Calculated properties

## near-interface regular Zn–O bond, a-Al₂O₃ on a-InGa₃Zn₂O₈, 0.5 Å into the amorphous InGa3Zn2O8 from interface 2, total charge 0, reaction: Zn-O + H2 → Zn-H + H-O
r2SCAN meta-GGA results
remark: one path at one site in one model; the H2 is bound to the site; the start is hardly a minimum; not checked against measurements
ΔE‡ (forward): 0.00 eV
energy of reaction (final minus initial state): -0.15 eV

## one In atom on free-standing monolayer 1H-MoS2 with Re in place of one Mo, at the transition state for passing through
r2SCAN+rVV10 results
absolute out-of-plane displacement from the sheet mid-plane: 1.35 Å
Bader charge on the In atom: 0.97 e
Hirshfeld magnetic moment of In: 0.01 Bohr magnetons
spin moment of the whole cell (N↑ − N↓): 0 Bohr magnetons
nearest-neighbour In–S distance: 2.24 Å
nearest-neighbour In–Re distance: 2.48 Å

## hafnium zirconate (HfZrO₄) (P2₁, monoclinic), Asᵢ, chemically ordered alloy
r2SCAN meta-GGA results
net atomic charge of As from Bader analysis, defect charge state +5: 2.88 e
net atomic charge of As from Bader analysis, defect charge state +3: 1.85 e
net atomic charge of As from Bader analysis, defect charge state +1: 0.76 e
net atomic charge of As from Bader analysis, defect charge state -1: -0.28 e

## adsorbed NH₃ on clean Pnma NiSi(010), with b the shortest cell edge, molecularly adsorbed at 0.89 per nm²
RPA@PBEsol//r2SCAN+rVV10 results
remark: not checked against measurements; the thin slab distorts; the surface is metastable, as it has a lower form
adsorbate binding energy Eb (more negative = stronger binding): -1.10 eV

## quartz (silicon(IV) oxide) (P3₂21, trigonal), (Hf_Si + Hᵢ) complex, net magnetization 1 μB (q = 0), 0 μB (q = -1), metastable geometry for q = -1
HSE06 hybrid DFT results
remark: one charge is never the lowest (negative U); one vibration describes it poorly; from an extrapolated curve; such barriers missed their lab check, and real ones can be far lower
height of the crossing point above the initial-state minimum in the configuration coordinate diagram, hole capture at q = -1: 2.02 eV

## loss of the I ligand (Al(acac)I* → Al(acac)* + I*) over Al/Ir-terminated IrAl(110), acac: acetylacetonate
RPBE//rev-vdW-DF2 results
remark: DFT didn't follow the whole path; the top lies below the separated reactants or products
energy barrier for the surface reaction from the adsorbed initial state: -0.56 eV

## electron-induced loss of a singly charged hydrogen cation from gas-phase CF₃CHF leaving neutral CF₃CF and 2 free electrons, parent molecule: 1,2,2,2-tetrafluoroethyl radical
CCSD(T)//ωB97X-D3(BJ) results
remark: not checked against measurements
thermodynamic threshold (T = 0 K): 17.66 eV

## wurtzite AlN co-doped with Ca (16.7% of cation sites) and Si (16.7% of cation sites), film orientation (0001), +1% biaxial strain, Al₃₂Ca₈Si₈N₄₈ simulation cell, one quasi-random structure
r2SCAN+rVV10 results
remark: not checked against measurements
longitudinal bulk acoustic wave velocity along the c axis, open circuit: 9.66 km/s

## elemental rhodium (Rh) (Fm3̄m, cubic), freestanding 1.75-nm-thick (110)-oriented thin film, 13 ML thick
r2SCAN meta-GGA results
remark: this method missed its lab check on elements' work functions; magnetic here, unlike the bulk, perhaps spuriously
workfunction ϕ: 4.60 eV

## bare α-MoO3(010), ligand transfer O* + Htfac → O-H* + tfac* (tfac = trifluoroacetylacetonate), which hands tfac to a top Mo atom (originally bonded to 6 O), 1.29 nm² cell
RPBE//r2SCAN+rVV10 results
remark: not checked against measurements; a lower path may exist; the slab may be too thin
intrinsic barrier from the adsorbed state: 2.38 eV
energy of the transition state relative to the isolated reactants: 2.59 eV
Ea,rev: 0.69 eV
effective activation energy Ea,eff (largest uphill climb from any state to a later one): 2.59 eV

## PtSrSb (P6̄m2, hexagonal), r2SCAN-relaxed structure
LAK + Boltzmann transport with a constant mean free path results
remark: the same calculation in r2SCAN missed its lab check; without dispersion, so weakly bound layers or chains may lie too far apart; so anisotropic that a polycrystal's value can lie far from the mean
normal Hall coefficient at 295 K (low field along a, negative for n-type conduction): 3.40 ×10⁻¹⁰ m³/C
low-field ordinary Hall coefficient RH at 295 K for B ∥ c: 4.46 ×10⁻¹⁰ m³/C
direction-averaged ordinary low-field Hall coefficient RH at 295 K (negative for electrons): 3.76 ×10⁻¹⁰ m³/C

## zirconium(IV) silicate (ZrSiO₄) (I4₁/amd, tetragonal), As_O
G0W0@r2SCAN + r2SCAN relaxation energies results
remark: the host's gap may be too narrow; not converged with the cell's size; not checked against measurements
donor level (0/+) above Ev: 3.67 eV
acceptor level (-/0) above Ev: 4.48 eV

## the gas-phase ligand exchange SiHCl3 + AlI3 → SiHCl2I + AlClI2
ωB97M-V//ωB97X-D3(BJ) results
Eckart tunneling correction factor for the highest transition state at 100 °C: 1
Eckart tunneling correction factor for the highest transition state at 200 °C: 1
Eckart tunneling correction factor for the highest transition state at 300 °C: 1
Eckart tunneling correction factor for the highest transition state at 400 °C: 1

## substitutional Ag at the Sc site 0.2 Å below the Al/Sc-terminated Al₃Sc(111) surface
RPBE on rescaled rev-vdW-DF2 geometries results
remark: the same calculation in rev-vdW-DF2 missed its lab check on pure metals
formation energy of substitutional Ag on the Sc site (referenced to the elemental solids): 1.61 eV
segregation energy relative to the equivalent site 4.9 Å below the surface (negative if this site is favored): -0.93 eV

## InPd₂Y₂ (P4/mbm, tetragonal), r2SCAN-relaxed structure
r2SCAN meta-GGA results
areal ballistic conductance for transport normal to the (001) plane: 0.420 ×10¹⁵ S/m²
areal ballistic conductance for transport normal to the (100) plane: 0.334 ×10¹⁵ S/m²
areal ballistic conductance for transport normal to the (110) plane: 0.337 ×10¹⁵ S/m²
areal ballistic conductance for transport normal to the (101) plane: 0.434 ×10¹⁵ S/m²
areal ballistic conductance for transport normal to the (111) plane: 0.436 ×10¹⁵ S/m²

## gas-phase DI channel e⁻ + SbI₂ → 2e⁻ + SbI⁺ + I
PBE0-D3(BJ)//ωB97X-D3(BJ) results
remark: not checked against measurements
thermodynamic threshold (T = 0 K): 10.14 eV